Calculated properties

| formula | symmetry | case | method | remark | ΔEf [eV] |
|---|---|---|---|---|---|
| CaY2ZrAs4 | P2/m | neutral Ca-on-Zr antisite, 32-atom cell, from the pure elements | HSE06 | doubtful: it includes the strain energy of another functional's geometry | 1.2 |